When hexagonal AuInS₂ (gold indium sulfide) in P6₃/mmc is calculated with DFT (r2SCAN), the Au–S nearest-neighbor distance is 2.28 angstrom and the In–S nearest-neighbor distance is 2.63 angstrom.

We ran DFT (r2SCAN) on orthorhombic TiAg₂Zn₄ intermetallic in Cmmm and found that its wavelength of the dip in reflectivity is 520 nm and its minimum reflectance of the dip is 61 %.

When triclinic SrAg₂SnSe₃S in P1 is calculated with r2SCAN+rVV10, the Bader volume averaged over Ag sites is 21.7 Å³, the Bader volume averaged over Sr sites is 20.4 Å³, the Bader volume averaged over Sn sites is 18.7 Å³, the Bader volume averaged over Se sites is 31.6 Å³ and the Bader volume averaged over S sites is 28.5 Å³.

When orthorhombic Bi₃GaO₆ (bismuth gallium oxide) in Cmc2₁ is calculated with hybrid DFT (HSE06), the theoretical E_gap is 3.69 eV.

We ran DFT (r2SCAN) on monoclinic Sr₂IrSn₂ intermetallic in C2/m (remark: metallic, and in good metals electrons carry most of the heat) and found that its ratio of bulk to shear moduli (K/G) is 2.16, its compressional wave velocity is 3.44 km s⁻¹, its transverse sound velocity is 1.84 km s⁻¹, its mean acoustic wave velocity is 2.05 km s⁻¹, its Debye characteristic temperature is 200 K and its theoretical minimum κ_L is 0.42 W/(m K).

We ran r2SCAN shifted to the HSE06 gap on hexagonal Zn₂Sn₃O₈ (zinc tin oxide) in P6₃mc and found that its ordinary-ray index of refraction at a wavelength of 589 nm is 1.99 and its index of refraction along c at a wavelength of 589 nm is 1.91.

We ran DFT (r2SCAN) on CaLaCuGaO5 in Cm and found that its separation of the two highest valence bands in the VBM spin channel is 0.62 eV.

When orthorhombic KSF₅ in Pnma is calculated with r2SCAN shifted to the HSE06 gap, the energy at which direct absorption first reaches 1 per micrometre is 6.67 eV, the theoretical optical absorption onset relative to E_g is 0.08 eV, the energy at which direct absorption first reaches 10 per micrometre is 7.10 eV, the direct-transition absorption coefficient α(589 nm) is 0.00 per μm and the theoretical maximum power conversion efficiency of a 0.5 μm thick solar cell from direct absorption is 0.0 %.

We ran DFT (r2SCAN) on La8Rh5Pd in I-4 and found that its electronic density of states at the Fermi level N(E_F) is 0.62 per eV per atom.

We ran DFT (r2SCAN) on NiRuGe in Cm and found that its electronic density of states at the Fermi level N(E_F) is 0.65 per eV per atom.

We ran DFT (r2SCAN) on monoclinic Bi₂CmTiNbO₉ in P2₁ and found that its largest sphere-integrated spin magnetic moment is 6.39 μB, its mean spin-splitting energy over the uppermost 1 eV of the occupied bands is 0.017 eV, its avg. spin splitting (CBM to CBM + 1 eV) is 0.010 eV and its ΔE (lowest non-altermagnetic order minus lowest altermagnetic order) is 0.0 meV per magnetic atom.

When Ni in Fm-3m is calculated with DFT (r2SCAN), the logarithmic derivative of the magnetic moment with respect to volume is 0.74 and the bulk modulus −V(∂P/∂V) is 219 GPa. Experiment gives Ni (Fm-3m) a bulk modulus of 186 GPa (isothermal).